Calculated properties

compound, symmetry, method, result, measured
bcc Ta, -, DFT-PBEsol, density 16.97 g/cm³; mean distance to the nearest neighbour 2.844 Å; lattice constant a 3.284 Å; mean distance from the Ta site to its 8 nearest neighbours 2.844 Å, "density = 16.6 g/cm³ (cubic), a = 3.303 Å (cubic)"
RhCuAl2, P4/mmm, DFT-PBEsol, density 7.011 g/cm³; mean distance to the nearest neighbour 2.568 Å; lattice constant a 2.963 Å; lattice constant c 5.945 Å; mean distance from the Rh site to its 8 nearest neighbours 2.571 Å, -